{"compound": "NaCl-type magnesium telluride", "method": "CHGNet 0.3.0+D3(BJ) (machine-learned potential)", "arithmetic mean of the Voigt and Reuss shear moduli [GPa]": 16.92, "polycrystalline Young's modulus (Hill) [GPa]": 46.55, "Poisson's ratio (Voigt–Reuss–Hill average)": 0.375, "longitudinal sound velocity v_l (polycrystalline) [km/s]": 4.126, "transverse elastic wave velocity in the polycrystal [km/s]": 1.843, "Debye characteristic temperature from elastic data [K]": 210.8}